C6H6BNO4 in P2_1/c by r2SCAN+rVV10 → electron effective mass along [001] 4.4 mₑ, electron effective mass m_e* along the b direction 12 mₑ, effective mass of electrons normal to the (100) plane 14 mₑ
AlSbO3 in P2_12_12_1 by r2SCAN+rVV10 → conduction-band effective mass along a 1.3 mₑ, electron effective mass along [001] 1.5 mₑ, electron effective mass m_e* along the b direction 2.9 mₑ
NaNpH2Cl8 in P-1 by r2SCAN+rVV10 → electron effective mass m_e* at 8° from the (001) normal 14 mₑ, effective mass of electrons at an angle of 10° to the normal of the (100) plane 19 mₑ, electron effective mass at 8° from the b axis 33 mₑ
PtInF6 in P-1 by DFT-r2SCAN → electron effective mass m_e* at 18° from the (001) normal 1.4 mₑ, m_e* (16° from [100]) 2.6 mₑ, electron effective mass m* along a direction tilted 22° from the reciprocal axis b* 3.5 mₑ